First-principles data

Crystal & Symmetry & Method & ΔHf [eV atom⁻¹] \\
\hline
As4Au2Ba3Cd2 & P-3m1, no. 164 & r2SCAN & -0.96 \\